Computed values

LDA run on α-tin monosulfide, biaxially strained by +2.4% in the (100) plane, cell otherwise fixed (remark: without LO-TO splitting) finished: highest optical phonon frequency at Γ = 279 cm-1
PET-OMAD-S (machine-learned potential) run on Zr4CdAlC2 (space group P-6m2) (remark: without LO-TO splitting) finished: highest optical phonon frequency at Γ = 576 cm-1